Simulation summary

In3Ga2Al2N7 (I-4m2)
functional: DFT-PBEsol
heat of formation: -0.52 eV/atom

AlInSb₂ (P4̄m2), biaxial ε∥ = -1.6%, (001) plane
functional: DFT-PBEsol
ΔE vs. the undeformed cell: 3.641 meV/atom
average in-plane normal stress (+ tensile, − compressive): -1.162 GPa

BSi₂As (I4̄2d), biaxial ε∥ = -1.5%, (001) plane
functional: DFT-HSE06
calculated band-gap energy: 0.57 eV

YLi₂O₆I (R3̄), under an applied pressure of 16 GPa
functional: DFT-r2SCAN
calculated Eg^dir: 4.502 eV